Q: What does Boltzmann transport at a constant relaxation time (r2SCAN's bands fitted to HSE06's, with spin-orbit coupling) give for Y₃AlO₆ (Cmc2₁) (temperature: 900, bands: hse06, doping: 21)?
A: The thermoelectric power for 10²¹ holes/cm³ at 900 K assuming a constant relaxation time is 162 μV/K, the m*_cond (p = 10²¹ cm⁻³, T = 900 K) is 2.90 m_0, the p-type Fermi surface complexity factor Nv*K* (10²¹ cm⁻³, 900 K) is 0.7, the (S²σ)_max for hole doping (CRTA, τ = 10 fs, T = 900 K) is 25.8 μW/(cm K²), the p-type PF_max (best axis, 900 K, τ = 10 fs) is 68.1 μW/(cm K²) and the p-type power factor anisotropy at 900 K (best-axis peak over worst-axis value at the same doping) is 23.6.